Computed values

reaction Ir(CH2CHCHCH2)(Cp)* → Ir(CH2CHCHCH2)* + (Cp)* on Ir(211) precovered with 5.5 H per nm², A = 1.82 nm² / optB88-vdW//rev-vdW-DF2 (remark: the same calculation in rev-vdW-DF2 missed its lab check on clean surfaces' barriers; the barrier may be far too high, as the path may not begin at the reactant's lowest pose; the clean surface was searched harder than the layer; DFT didn't follow the whole path; the clean surface's value is doubtful; it binds differently on the clean surface) / transition-state destabilisation relative to the clean surface, both energies referenced to the gas (positive = less stable): 2.54 eV
α-cristobalite SiO2(101) surface with 4.9 single silanol groups/nm², reaction O-Sn(NMe2)(OH)2* + H2O → O-Sn(OH)3* + HNMe2 (co-reactant's ligand exchange; following O-H* + Sn(NMe2)4 → O-Sn(NMe2)3* + HNMe2 and then O-Sn(NMe2)3* + H2O → O-Sn(NMe2)2(OH)* + HNMe2 and then O-Sn(NMe2)2(OH)* + H2O → O-Sn(NMe2)(OH)2* + HNMe2; the grafted Sn is bonded to one O of the surface), simulation cell of area 1.63 nm² / RPBE//r²SCAN+rVV10 (remark: r2SCAN+rVV10 missed its lab check on barriers) / reaction barrier with respect to the adsorbed initial state: 0.20 eV / TS energy relative to isolated reactants: 0.04 eV / reverse activation energy relative to the adsorbed products: 0.75 eV / overall energy barrier including desorption (largest rise from any state to a subsequent one): 0.48 eV
hexagonal beryllium (Be) [P63/mmc, No. 194], [10-10] tensile deformation with full transverse and shear relaxation / DFT (r2SCAN) / relative change in volume ΔV/V_0 under 1% tensile strain: 0.9 % / relative change in volume ΔV/V_0 under 2.5% tensile strain: 2.3 % / relative change in volume ΔV/V_0 under 5% tensile strain: 4.7 % / relative change in volume ΔV/V_0 under 7.5% tensile strain: 6.9 % / relative change in volume ΔV/V_0 under 10% tensile strain: 9.3 % / relative change in volume ΔV/V_0 under 12.5% tensile strain: 11.5 %
the aqueous reaction HF + C6H8O3Si (SMILES O[Si](O)(O)c1ccccc1) → SiF(OH)3 + C6H6 (SMILES c1ccccc1), undissociated molecules at 1 mol/L in pure water, no explicit solvent / ωB97M-V/SMD//B3LYP-D4 (remark: checked against only a few measurements; the continuum hydrates HF too weakly) / ΔG at 25 °C: -144.7 kJ mol⁻¹ / electronic reaction energy: -137.4 kJ mol⁻¹
elementary step CH3CH2OH* → CH3CH2O* + H* over Mo(110) in the presence of 1.7 adsorbed PhEt molecules per nm², 1.75 nm² cell, PhEt: ethylbenzene / r²SCAN+rVV10//rev-vdW-DF2 (remark: the same calculation in rev-vdW-DF2 missed its lab check on clean surfaces' barriers; the search may have missed a lower arrangement of the layer; any barrier to entering the layer is left out) / energy of the activated complex relative to the reactant in the gas phase: -0.68 eV
Ta2AlC [P63/mmc], Ni migration by the interstitial mechanism / optB86b-vdW on r²SCAN geometries (remark: not checked against measurements) / migration energy in the (001) plane: 0.93 eV / upper-bound activation energy for migration in three dimensions: 7.11 eV / solution energy at the highest saddle point, relative to bulk Ni: 0.90 eV
cubic Al3GaP4 [P-43m, No. 215], point defect K(Al), ordered structure, atoms exchanged with the bulk elements / r²SCAN with HSE06 band edges + a polaron self-interaction correction (remark: not converged with the cell's size; not checked against measurements) / defect formation energy at mid-gap: 4.69 eV / most stable charge state with the Fermi level at midgap: -1 e
I elimination from adsorbed cyclo[C(CH2CH3)(SiI3)CHCHCHCH] to cyclo[C(CH2CH3)(SiI2)CHCHCHCH]* and I* on the NiSi(010) surface terminated by both Ni and Si (axes b < a < c) / RPBE//rev-vdW-DF2 (remark: the surface itself rearranges; may include a sideways shift of the top layer, which this method favours; further bonds break past the saddle) / energy barrier for the surface reaction from the adsorbed initial state: 0.30 eV
2H-tungsten diselenide, V(W)-O(Se) complex, 2H polytype, at the measured lattice, charge -3, Cs symmetry, local vibrational mode: the highest of 4 / DFT (r2SCAN) / harmonic vibrational wavenumber: 605 1/cm / harmonic frequency ω with the defect oxygen atom labeled as ¹⁸O instead of ¹⁶O: 573 1/cm
Si–N bond cleavage in water of the SiON model cluster Si(OSiH3)3–NHSiH3 by OH⁻ accompanied by N(CH3)4⁺, 3 more waters included explicitly, 1 mol dm⁻³ etchant with its components already associated, proceeds associatively / ωB97M-V/SMD//B3LYP-D4 (remark: this method missed its lab check; ωB97M-V's Si-N barriers are far below those from measured etch rates) / gas-phase electronic contribution to ΔG‡ at 25 °C: 21.5 kJ mol⁻¹ / solvation contribution to the Gibbs free energy of activation (implicit solvent, 25 °C): 42.1 kJ mol⁻¹ / ΔZPVE term in ΔG‡ (25 °C): -13.0 kJ mol⁻¹ / ΔH‡_thermal (25 °C, excl. ZPE): -0.9 kJ mol⁻¹ / -TΔS term in the Gibbs free energy barrier at 25 °C: 1.9 kJ mol⁻¹
clean nickel (111) surface, ordered monolayer of the sulfonic acid C8H18O3S (R-SO3H → RSO3* + ½ H2, R = octyl), 1-molecule cell, 4.81 molecules/nm² / BEEF-vdW on rev-vdW-DF2 geometries (remark: not checked against measurements; uncertain by about 0.2 μB) / change in slab spin moment due to the molecular overlayer (ferromagnetic state): 0.2 μB per molecule
amorphous In-Ga mixed oxide with a molar In-to-Ga ratio of 1:5, O atom (bonded to 3 Ga; 3.14 Å from the defect) at interstitial H (charge -1; as a hydroxyl; nearest metals Ga at 2.2 Å, Ga at 2.3 Å, Ga at 2.3 Å, Ga at 2.6 Å and Ga at 2.7 Å) / LAK on r²SCAN geometries (remark: such values missed their lab check; a learned potential made the glass; metals trap two of the electrons, and in HSE06 such forms are almost never as stable as charge +1; includes a lasting rearrangement of the glass) / C_Q (e²qQ/h) of ¹⁷O: 5.33 MHz
monoclinic ZrO2 [P21/c], Cr on Zr's site, charge -2, spin 2, about C1 symmetry, nucleus: O with 1 Cr at 2.12 Å and 3 Zr at 2.14 to 2.25 Å, 2.12 Å from the atom with the most spin / r²SCAN on HSE06 geometries / e²qQ/h for ¹⁷O: -1.05 MHz / Voronoi atomic spin population ρ: 0.024 electrons
amorphous Si3N4 at surface coverages of 4.3 nm⁻² for NH2 and 4.3 nm⁻² for NH, band of the bend of NH bonded to two Si (the lower in wavenumber of 2 such; one mode per cell) at the reacting site before the step N-H* + Hf(NMe2)4 → N-Hf(NMe2)3* + HNMe2, simulation cell of 1.2 nm² / rev-vdW-DF2 (remark: not checked against measurements; one small patch, and a learned potential made the glass) / IR intensity per cell with the field normal to the surface: 2.3 km/mol
clean buckled-dimer Ge(100)-p(2×2), reaction ZrCp(NMe2)3 → Zr(C5H5)(NMe2)2* + NMe2* (dissociative adsorption), surface supercell of 1.28 nm² / r²SCAN+rVV10 (remark: this method missed its lab check on barriers; a higher saddle may lie on the way; the saddle covers only a later part of the step) / forward barrier from the beginning of the reaction path: 0.04 eV / E_TS relative to separated reactants: -1.86 eV / energetic span δE, max(E_j − E_i) with state j after state i: 0.04 eV
Si(100)-(2×1) with coadsorbed NH2 and H (one pair per dimer, all NH2 along one edge of the dimer row), band of the Si-H stretch of SiH bonded to three Si (one mode per cell) at the reacting site before the step N-H* + Hf(NEtMe)4 → N-Hf(NEtMe)3* + HNEtMe, simulation cell of 1.2 nm² / DFT (PBEsol) / ω_harm: 2063 1/cm
reactant complex of the gas-phase protolysis Si(CH3)3(N(CH3)2) + CH3C(O)OH → Si(CH3)3(OC(CH3)(O)) + HN(CH3)2, total electron spin 0 / ωB97X-D3(BJ) / silicon–nitrogen distance for the bond that the reaction cleaves: 1.77 Å / MBO(Si–N) for the bond broken during the reaction: 0.91 / hydrogen–oxygen distance for the bond that the reaction cleaves: 1.02 Å / MBO(H–O) for the bond broken during the reaction: 0.87 / d(Si–O) for the bond formed by the reaction: 3.68 Å / Mayer bond order (MBO) of the Si–O bond created during the reaction: 0.00
interstitial H in amorphous SnO2, charge -1, with H bonded to Sn at 1.72 Å, and 2.60 Å from the nearest O / DFT (r2SCAN) (remark: a learned potential made the glass; this method's wavenumbers just missed their lab check) / harmonic ν_max of H: 1870 1/cm / net atomic charge of H from Bader analysis: -0.34 e
Sc in place of one Si atom in the top plane of the Si-terminated TaSi2(10-12) surface / r²SCAN+rVV10 on rescaled rev-vdW-DF2 geometries (remark: the same calculation in rev-vdW-DF2 missed its lab check on pure metals) / reaction energy ΔE for host + Sc(s) → Sc-substituted host + Si(s): 0.52 eV / segregation energy E_seg with respect to the same type of site at a depth of 4.2 Å (negative if this site is favoured): -0.87 eV
ZrC [Fm-3m], Au migration by the vacancy mechanism, on Zr's site, paired with a vacancy of Zr, rich limits set by the pure elements or spontaneous vacancies, ignoring other compounds / optB86b-vdW on r²SCAN geometries (remark: the same calculation in r2SCAN missed its lab check; an upper bound; a lower path may be missing; diffusion in real samples may be far faster) / Q with thermal equilibrium vacancies (Zr-rich limit): 9.71 eV / Q with thermal equilibrium vacancies (C-rich limit): 8.52 eV
a shorted capacitor of polar (Pca21) Hf0.5Zr0.5O2 (001) on Ti-ended TiN(111) and under RuAl(110), 8 cation planes thick, ordered alloy, rock-salt TiN and CsCl-type RuAl strained to fit the film, abrupt single-domain model, polarization counted from cubic fluorite, polarized away from the top interface / RPBE on r²SCAN+rVV10 geometries (remark: not checked against measurements; the film became distorted at an interface) / out-of-plane electric field E_z inside the film (negative if antiparallel to P): -6.0 MV/cm
amorphous In-Zn mixed oxide with a molar In-to-Zn ratio of 1:2, O atom (neighbours Zn at 1.98 Å (which has 4 O), Zn at 2.05 Å (4 O), Zn at 2.09 Å (5 O), In at 2.33 Å (5 O)), undefected host, quenched structure no. 5, broadening width 1 eV, energies corrected to reproduce the experimental peak in ZnO / r²SCAN with a full core hole (remark: such values missed their lab check; a learned potential made the glass) / O K-edge XANES onset energy at σ = 0.25 Mb: 531.43 eV / O K-edge absorption centroid position in the 528–548 eV window: 538.19 eV / O K-edge XANES peak energy (peak 1 of 2): 533.0 eV / O K-edge absorption peak energy (2nd of 2 peaks): 538.0 eV
polar orthorhombic (Pca21) ZrO2 with Al on 12.5% of the cation sites and compensating vacancies on 3.12% of the O sites, with the dopants filling adjacent cation planes in turn, normal to the polar phase's a axis, stress-free, Zr28Al4O62 cell, uniform polarization reversal with the polar and spacer layers swapping roles / HSE06 on r²SCAN+rVV10 geometries (remark: not checked against measurements; the polar phase is strongly distorted) / polarization switching barrier: 42.6 meV per formula unit
hexagonal lanthana [P-3m1, No. 164], point defect B(La) / DFT (r2SCAN) (remark: the spin is unsure) / number of unpaired electrons in the +3 charge state: 1 / number of unpaired electrons in the +2 charge state: 0.0 / number of unpaired electrons in the 0 charge state: 0.0 / number of unpaired electrons in the -1 charge state: 1 / number of unpaired electrons in the -2 charge state: 0.0